Computed values

Calculations on an O_{N}-Ga_{Al} pair in AlN (charge 0, spin 1/2, about Cs symmetry, nucleus: Ga with 3 N at 1.96 to 1.97 Å, part of the defect and with the most spin) with HSE06 hybrid DFT (remark: this charge is never the stable one) yield a quadrupole coupling eQVzz/h of ⁶⁹Ga of 17.0 MHz, a field-gradient asymmetry η of 0.24, a net spin on the atom (in its Voronoi cell) of 0.391 electrons, a net s spin on the atom (in its PAW sphere) of 0.140 electrons and a net p spin on the atom (in its PAW sphere) of 0.137 electrons.

With transition-state theory on RPBE//r2SCAN+rVV10, we obtain for the etch step (*Ge)3Ge(CH3) + H2O(g) → (*Ge)2Ge(CH3)(OH) + *GeH (H2O breaking the Ge-Ge back bond) on Ge(111), with one H on each top Ge atom (1.25 nm² cell) (remark: r2SCAN+rVV10 missed its lab check on barriers) a log10 of the rate of crossing the barrier in s⁻¹ (from the gas at 1 Torr, per free site, 25 °C) of -39.1, a log10 of the rate of crossing the barrier in s⁻¹ (from the gas at 1 Torr, per free site, 250 °C) of -21.6 and a log10 of the rate of crossing the barrier in s⁻¹ (from the gas at 1 Torr, per free site, 600 °C) of -12.1.

With binary-encounter-Bethe (BEB) theory on Hartree-Fock orbitals with an ωB97M-V threshold, we obtain for gaseous Y(OH)(OiPr)2 (name: hydroxodiisopropoxoyttrium) (remark: not checked against measurements) a total electron-impact ionization cross section at 70 eV of 24.9 Å², a total electron-impact ionization cross section at 100 eV of 24.8 Å², a total electron-impact ionization cross section at 200 eV of 20.2 Å², a total electron-impact ionization cross section at 500 eV of 12.1 Å² and a total electron-impact ionization cross section at 1000 eV of 7.39 Å².

Calculations on a C atom (in C4H12NSi; bonded to 3 H and Si; one of 2 alike) of reacted SiMe2(NMe2)2 (split into C4H12NSi (on Ga and O) and C2H6N (on Ga)) on bare β-Ga2O3(010) (coverage 0.73 per nm²) with r2SCAN ΔSCF on r2SCAN+rVV10 geometries (remark: its lab check passed, but had no case like this; the surface is metastable, as it has a lower form; other products may be lower) yield a core-level C 1s binding energy (from the vacuum level of the adsorbate-free surface, calibrated to one measured line) of 290.45 eV.

With r2SCAN+rVV10, we obtain for one He atom on free-standing monolayer h-BN with a triangular nine-atom hole (six B and three N) whose 9 rim atoms each carry one H (at the maximum of the minimum-energy path through the sheet) a widening of the opening (mean in-plane move of the nearest H atoms away from the guest) of 0.02 Å.

With DD-PBE0 on HSE06 geometries, we obtain for a vanadium-on-Hf substitution in monoclinic HfO2 (charge -1, spin 1, about C1 symmetry, nucleus: O with 3 Hf at 2.12 to 2.22 Å and 1 V at 2.15 Å, 2.15 Å from the atom with the most spin) an isotropic ¹⁷O hyperfine coupling a of 1.71 MHz, an axial ¹⁷O hyperfine coupling b (A∥ = a + 2b) of -1.20 MHz, a quadrupole coupling eQVzz/h of ¹⁷O of -0.94 MHz and a net spin on the atom (in its Voronoi cell) of 0.011 electrons.

Calculations on the point defect Si_{Se} in orthorhombic Sb2Se3 (Wyckoff position 4c, coordinated by 3 Sb at an average distance of 2.87 Å) with r2SCAN+rVV10 with HSE06 band edges (remark: such peaks were too low in GaN) yield an emission peak if radiative (hole capture at charge -2) of 0.42 eV.

With DD-PBE0 on HSE06 geometries, we obtain for a H_{i}-Y_{Al} pair in corundum (Al2O3) (charge 0, spin 1/2, about C1 symmetry, nucleus: H with 2 Al at 1.91 to 2.00 Å and 6 O at 2.00 to 2.11 Å, part of the defect and with the most spin) (remark: this charge is never the stable one) an isotropic ¹H hyperfine coupling a of 1433 MHz, an axial ¹H hyperfine coupling b (A∥ = a + 2b) of 7.43 MHz and a net spin on the atom (in its Voronoi cell) of 0.670 electrons.

With binary-encounter-Bethe (BEB) theory on Hartree-Fock orbitals with an ωB97M-V threshold, we obtain for gaseous Sc(NH2)(NEtMe)2 (name: amidobis(ethylmethylamido)scandium) (remark: not checked against measurements) an electron-impact ionization rate coefficient (Maxwellian electrons, kT = 2 eV) of 9.9e-16 m³/s, an electron-impact ionization rate coefficient (Maxwellian electrons, kT = 3 eV) of 6.5e-15 m³/s, an electron-impact ionization rate coefficient (Maxwellian electrons, kT = 5 eV) of 3.7e-14 m³/s and an electron-impact ionization rate coefficient (Maxwellian electrons, kT = 10 eV) of 1.9e-13 m³/s.

Calculations on an In atom (with a share of the trapped electrons; neighbours O at 2.11, 2.17, 2.17 and 2.62 Å; nearest metal In at 2.78 Å; 3.29 Å from the defect) at interstitial H (charge -1; as a hydroxyl; nearest metals In at 2.7 Å, In at 2.7 Å, In at 2.9 Å, In at 3.3 Å and In at 3.3 Å) in non-crystalline In-Zn oxide of metal composition In:Zn = 5:1 with HSE06 ΔSCF on r2SCAN geometries (remark: not checked against measurements; a learned potential made the glass; metals trap two of the electrons, and in HSE06 such forms are almost never as stable as charge +1; includes a lasting rearrangement of the glass; without the cell's charged background, about 0.2 eV higher per unit of positive charge) yield a core-level In 3d binding-energy shift (relative to its element's mean in the defect-free film) of -0.36 eV.

With HSE06-D3(BJ)//r2SCAN+rVV10 with a ωB97M-V cluster correction, we obtain for the etch step (*O)3SiF + HF(g) + NH3(g) → (*O)2SiF2 + *OH + NH3(g) (HF breaking the Si-O back bond, with NH3 as the proton's relay) on α-SiO2 (quartz) (10-10) with 7.6 vicinal Si–OH per nm² (simulation box with 1.31 nm² in-plane area) (remark: not checked against measurements; the reference surface relaxed to a lower form) a reaction energy (from the separated reactants to the separated products) of 0.17 eV and a reaction energy (from the separated reactants to the adsorbed products, before desorption) of -0.16 eV.

Calculations on a Ga atom (bonded to 4 O; 2.57 Å from the defect) at an O vacancy (charge +2; the missing O was bonded to 3 In and 1 Ga; nearest metals In at 2.4 Å, In at 2.4 Å, In at 2.5 Å, Ga at 2.6 Å and Ga at 2.6 Å) in amorphous In-Ga-Zn-O (In:Ga:Zn = 2:3:1) with LAK on r2SCAN geometries (remark: such values missed their lab check; a learned potential made the glass; includes a lasting rearrangement of the glass) yield a quadrupole coupling C_Q of ⁷¹Ga of -18.1 MHz.

Calculations on an O atom (bonded to 3 Ga; 2.60 Å from the defect) at an O vacancy (charge +2; the missing O was bonded to 3 Ga and 1 Zn; nearest metals Zn at 2.3 Å, Ga at 2.4 Å, Ga at 2.5 Å, Ga at 2.6 Å and Ga at 3.2 Å) in non-crystalline Ga-Zn oxide of metal composition Ga:Zn = 5:1 with r2SCAN meta-GGA (remark: not checked against measurements; a learned potential made the glass; includes a lasting rearrangement of the glass; without the cell's charged background, about 0.2 eV higher per unit of positive charge; with the core hole its sign may differ) yield an initial-state O 1s binding-energy shift (relative to its element's mean in the defect-free film) of 0.67 eV and an initial-state O 1s binding-energy shift (relative to the same atom without the defect) of 0.18 eV.

With r2SCAN with semicore states, we obtain for an In atom (bonded to 5 O at 2.06 to 2.21 Å) in non-crystalline In-Ga oxide of metal composition In:Ga = 1:5 (pristine, quenched model 5) (remark: such values missed their lab check, which had only other elements; a learned potential made the glass) a quadrupole coupling C_Q of ¹¹⁵In of -235 MHz.

Calculations on aqueous-phase Si–H bond breaking induced by F⁻ in the SiH(SiH3)2–H cluster representing Si (no extra explicit waters, [etchant] = 1 mol/L, by an associative mechanism) with ωB97M-V/SMD//B3LYP-D4 (remark: this method missed its lab check; no saddle was found, so a constrained structure stands in for it; with so few waters the separated reactants lie too high, so the etchant seems too reactive) yield a Gibbs energy of the first transition state relative to the separated reactants (Si-F forms, 25 °C) of 0.4 kJ/mol.

Calculations on an O atom (bonded to 2 In and 1 Zn; to 3 In and 1 Zn without the defect; 2.79 Å from the defect) at an O vacancy (charge +2; the missing O was bonded to 2 In and 1 Ga; nearest metals Ga at 2.3 Å, In at 2.5 Å, In at 2.6 Å, Zn at 2.9 Å and In at 3.1 Å) in amorphous In-Ga-Zn-O (In:Ga:Zn = 3:2:1) with LAK on r2SCAN geometries (remark: such values missed their lab check; a learned potential made the glass) yield a quadrupole coupling C_Q of ¹⁷O of 2.71 MHz.